BaNb₂O₆ (barium metaniobate) (space group #51), (001) biaxial strain, ε = -1.2% by DFT-r2SCAN => longest Ba–neighbour distance in the first coordination sphere 2.842 Å, strain perpendicular to the (001) plane 0.814 %